First-principles data

| Compound | System | Functional | Remark | Shortest bond from adsorbate S to surface La [Å] | Largest change in S-H bond length on adsorption [Å] |
|---|---|---|---|---|---|
| H2S adsorbed on fluorinated hexagonal La2O3(0001), with 15.0 F per nm² | coverage 0.83 per nm², intact | r2SCAN+rVV10 | one of several forms of this termination; the surface is metastable, as it has a lower form | 3.18 | 0.003 |